First-principles data

formula; symmetry; theory; computed band gap [eV]
Zn4Ru2Y3; #12; HSE06; 0.00
O; P41212; LC-ωPBE; 9.93